Calculated properties

We ran r²SCAN+rVV10 on Be12MgC5N2 [R-3m] and found that its density is 2.64 g/cm³, its energy above competing phases is 8 meV/atom and its cohesive energy is 5.36 eV/atom.